DFT results

Q: What does HSE06 give for the point defect V_{Na} in H6Na2Pt (Fm-3m) (remark: further charges may be stable)?
A: The trap level E_t − E_v (+1/-1) is 2.00 eV and the trap depth E_c − E_t (+1/-1) is 2.61 eV.

Task: estimate the DD-RSH-CAM result for the point defect H_{i} in Cd2HgO3 (R-3m).
Answer: trap level E_t − E_v (+1/0) 1.97 eV and donor ionization energy (+1/0) 0.02 eV

Task: estimate the r²SCAN result for a nearest-neighbor S_{As}–V_{As} pair in zinc blende gallium arsenide (F-43m) (remark: the host may rearrange around S_As–v_As(0); S_As–v_As can rearrange into a lower defect).
Answer: trap level E_t − E_v (+2/0) 0.24 eV

Task: estimate the PBE0 result for Y on Hf's site in HfO2 (Pca21) (remark: the host may rearrange around Y_Hf(+1)).
Answer: trap level E_t − E_v (+1/0) 0.83 eV

Task: estimate the r2SCAN+rVV10 with HSE06 band edges result for F on S's site in Sr5SeS4 (C2/m) (site 4i at 0.2 0 0.3) (remark: further charges may be stable).
Answer: trap level E_t − E_v (+1/0) 3.24 eV and donor ionization energy (+1/0) 0.05 eV

Q: What does HSE06 give for the point defect Zn_{Rh} in F5RhZn (C2/c) (remark: further charges may be stable)?
A: The acceptor ionization energy (0/-1) is 0.63 eV and the trap depth E_c − E_t (0/-1) is 2.60 eV.

Task: estimate the DD-RSH-CAM result for the point defect Sn_{Sb} in SbScTe3 (Pnma).
Answer: acceptor ionization energy (0/-1) 0.01 eV and trap depth E_c − E_t (0/-1) 1.15 eV

Q: What does r2SCAN+rVV10 with HSE06 band edges give for the point defect P_{Si} in AgCuSiTe4Zn (I-4)?
A: The trap level E_t − E_v (+1/0) is 0.33 eV, the donor ionization energy (+1/0) is 0.65 eV, the acceptor ionization energy (0/-1) is 0.74 eV and the trap depth E_c − E_t (0/-1) is 0.24 eV.